First-principles data

PdAu3 (space group P63/mmc), Co substituting for Pd, 1 in 6 by HISS => density of states within about 0.4 eV of the Fermi energy 0.228 states/eV per atom, spin polarization near the Fermi level 0.59 %, total spin moment ms of the cell 2.052 Bohr magnetons, largest single-site spin moment (m_max) 2.028 Bohr magnetons